{"formula": "HfZrN3", "sg": "Pbam", "xc": "HSE06", "theoretical least direct gap [eV]": 2.61}
{"formula": "K2CoO2", "sg": "P21/c, no. 14", "xc": "r2SCAN", "formation energy [eV per atom]": -1.4}
{"formula": "KMnCr2Te3", "sg": "Pm, no. 6", "xc": "PBE", "largest atomic moment [μB]": 1.71, "magnetisation [T]": 0.00}
{"formula": "WMoCl6", "sg": "C2/c", "xc": "r2SCAN+rVV10", "theoretical band gap [eV]": 1.7}
{"formula": "Rh4Be5", "sg": "P-31m", "xc": "r2SCAN", "theoretical band gap [eV]": 0.0}
{"formula": "BaLaGaHfO6", "sg": "I-4", "xc": "r2SCAN", "density [g/cm³]": 7.87, "cohesive energy [eV/atom]": 6.47}
{"formula": "Lu2Sc5Cr3N10", "sg": "C2, no. 5", "xc": "HSE06+D3", "theoretical least direct gap [eV]": 1.67, "density [g/cm³]": 6.80}
{"formula": "NiAs-type titanium monoantimonide", "xc": "PBE", "density [g/cm³]": 6.34, "energy above competing phases [meV/atom]": 22, "cohesive energy [eV/atom]": 4.46, "states at Fermi level [per eV per atom]": 0.95}